DFT results

crystal; case; method; remark; isotropic ²⁷Al hyperfine coupling a [MHz]; axial ²⁷Al hyperfine coupling b (A∥ = a + 2b) [MHz]
aluminum nitride (AlN); Si on the Al site complexed with Sc on the Al site, charge 0, spin 1/2, about C1 symmetry, nucleus: Al with 4 N at 1.87 to 1.90 Å, 5.29 Å from the atom with the most spin; r²SCAN on HSE06 geometries; the isotropic part lacks core polarization; 27.9; 0.91